Calculated properties

Q: What does r2SCAN+U+rVV10 give for TiCoYI₇ (No. 12) (remark: the magnetic order is undecided)?
A: The maximum magnetic moment on an individual atom is 2.62 μ_B, the saturation magnetization is 0.03 T and the energy advantage of parallel spin alignment over the best alternative arrangement is -20 meV per magnetic atom.

Q: What does HSE06+D3 give for PtVSbS6 (P2/m)?
A: The magnetization M is 0.00 μB per atom.

Q: What does r2SCAN+rVV10 give for Er2O2(SeO4) (I41/acd)?
A: The heat of formation is -2.67 eV atom⁻¹.

Task: estimate the r²SCAN result for the (016) surface of CoCrThYSi₄ (No. 59).
Answer: surface formation energy 1.56 J/m^2

Experimentally, CdTe (zincblende, F-43m) has a formation enthalpy of -22.1 kcal/mol, or -0.479 eV/atom.
Task: estimate the r²SCAN result for wurtzite CdTe (P63mc).
Answer: heat of formation -0.57 eV atom⁻¹

Q: What does r²SCAN give for SnCoGe (No. 64)?
A: The magnetization M is 0.00 μB per atom.

Task: estimate the r²SCAN result for Al₆CuOs₃ (No. 123).
Answer: mass density 9.72 g/cm3, energy above the convex hull of competing phases 27 meV per atom, cohesive energy per atom 5.52 eV atom⁻¹ and DOS at the Fermi level 0.15 per eV per atom

Task: estimate the r2SCAN+rVV10 result for CuAg₂SbO₄ (No. 14).
Answer: cell volume per atom 12.4 Å3/atom

Q: What does r2SCAN+rVV10 give for TiVO₇N (No. 186)?
A: The cell volume per atom is 14.3 Å3/atom.

Q: What does r2SCAN+rVV10 give for TaOsMg₂K₄O₆F₆ (No. 129)?
A: The cell volume per atom is 12.3 Å3/atom.

Task: estimate the r²SCAN result for Ta4VB2As (I4/mcm).
Answer: modulus of rigidity 167.8 GPa and Young's modulus E 413 GPa

Task: estimate the HSE result for RbTlGe2Te3 (C2).
Answer: theoretical direct gap Eg^dir 1.67 eV and theoretical Eg^SOC 1.26 eV

Q: What does r2SCAN+U give for Cu2FeSc2RhO7 (R3m)?
A: The cell volume per atom is 12.0 Å3/atom.

Q: What does r2SCAN+rVV10 give for Fe₂SBr₂ (No. 11)?
A: The heat of formation is -0.61 eV atom⁻¹.

Q: What does r²SCAN give for Li2Cu2O3 (I4/mmm)?
A: The magnetization M is 0.00 μB per atom.

Q: What does r²SCAN give for the (210) surface of Ni₄CoHf (No. 216)?
A: The surface formation energy is 2.54 J/m^2.

Q: What does r²SCAN give for Zn₄Co₂Lu (No. 139)?
A: The maximum magnetic moment on an individual atom is 1.75 μ_B, the saturation magnetization is 0.00 T, the modulus of the electron spin polarization P(EF) is 0.00 % and the energy advantage of parallel spin alignment over the best alternative arrangement is -19 meV per magnetic atom.

Q: What does r²SCAN give for ScMg₃N₃ (No. 166)?
A: The mass density is 2.99 g/cm3, the energy above the convex hull of competing phases is 111 meV per atom and the cohesive energy per atom is 4.53 eV atom⁻¹.

Q: What does r²SCAN give for ZrZn₃O₅ (No. 29)?
A: The mass density is 5.87 g/cm3, the energy above the convex hull of competing phases is 27 meV per atom and the cohesive energy per atom is 5.01 eV atom⁻¹.

Task: estimate the r²SCAN result for the (111) surface of Hf9Zn7 (Pm-3m).
Answer: surface formation energy 2.00 J/m^2

Q: What does r²SCAN give for Cr₄Nb₂C₃ (No. 38)?
A: The heat of formation is -0.07 eV atom⁻¹.

Q: What does G0W0 with spin-orbit coupling give for BaNaSb (No. 189)?
A: The theoretical energy gap is 1.61 eV.

Q: What does r²SCAN give for FeRu2P3 (Pnma)?
A: The heat of formation is -0.57 eV atom⁻¹.

Task: estimate the PBEsol+DMFT at 600 K with a fixed double counting, paramagnetic result for PtNiCo₆ (No. 187) (double counting: fixed, bands: pbesol, kelvin: 600).
Answer: paramagnetic DMFT band gap 0.0 eV, DMFT mass enhancement 1/Z 2.29, Sommerfeld constant per formula unit calculated within DMFT 145.8 mJ/(mol K²), max. long-lived local moment mz (DMFT, PM phase) 0.92 μ_B and maximum DMFT instantaneous local moment √⟨m_z²⟩ 1.67 μ_B